First-principles data

Calculations on Nb4InB2P [P-6m2] with LDA yield a density of states within about 0.2 eV of the Fermi level of 0.232 states/eV per atom.
Calculations on LiAgInCl3 [Imm2] with PBEsol yield a highest zone-centre vibration of the computed cell of 330.7 cm⁻¹.
Calculations on NbGaF6 [P312] with PBEsol yield an elastic constant C13 of 10.42 GPa, an elastic constant C33 of 21.51 GPa, an elastic constant C44 of 7.98 GPa, a Poisson's ratio (Hill average) of 0.373, a longitudinal speed of sound in a polycrystal of 2.047 km/s and a transverse speed of sound in a polycrystal of 0.920 km/s.
Calculations on TiNbNi2Zn2 [P-3m1] (at 10 GPa) with rVV10 yield a volume of 13.2 Å³/atom.
With HISS, we obtain for YRh2Sn [I4/mmm] a calculated band gap of 0.00 eV.
Calculations on bismuthyl fluoride (BiOF) [P63mc] with r²SCAN (remark: doubtful: two programs disagree under PBEsol) yield a static dielectric constant of 130.4.
Calculations on CsIn4Cl5 [I4/m] with LAK yield a hole mass (harmonic mean over directions) of 0.764 m_e.
Calculations on Sb2AlAs3 [P-3m1] with PBEsol (remark: without LO-TO splitting) yield a highest zone-center phonon of 226 cm-1.